Computed values

A promethium-for-strontium substitution (PmSr) in Cu₂O₇Sr₄ (P2₁/c, No. 14) (defect on 4e at 0.29, 0.22, 0.21, at the chemical potentials of the phases the host would decompose to) was studied in r2SCAN with HSE06 band edges (remark: further charges may be stable), where its formation energy with Fermi level at valence band top (charge +1) equals -1.38 eV. Within r2SCAN+rVV10 with HSE06 band edges, Cr on Sb's site in stibnite Sb2S3 (Pnma) (site 4c at 0.35 0.25 0.96, in the growth that favours it most) is found to have a formation energy with Fermi level at valence band top (charge +3) of 0.87 eV, a formation energy with Fermi level at valence band top (charge +2) of 1.00 eV, a formation energy with Fermi level at valence band top (charge +1) of 0.91 eV, a formation energy with Fermi level at valence band top (charge 0) of 0.86 eV and a formation energy with Fermi level at valence band top (charge -1) of 2.23 eV. Within r2SCAN with HSE06 band edges, Cl on O's site in Bi2MgO5 (Pbca) (site 8c at 0.19 0.55 0.48, in equilibrium with the phases into which the crystal would decompose) is found to have a formation energy with Fermi level at valence band top (charge +1) of 0.84 eV. Within r2SCAN with HSE06 band edges, a vacancy on the nitrogen sublattice (VN) in N₃ScW (P2₁/m, No. 11) (defect on 2e at 0.78, 0.25, 0.76, at the chemical potentials of the phases the host would decompose to) (remark: further charges may be stable) is found to have a formation energy with Fermi level at valence band top (charge +3) of -2.50 eV, a formation energy with Fermi level at valence band top (charge +2) of -0.89 eV and a formation energy with Fermi level at valence band top (charge +1) of 1.02 eV.